We ran PBEsol on a Cu4NiPt4(001) slab [I4/mmm, tetragonal] (5.5 Å slab) and found that its surface energy γ is 2.16 J/m².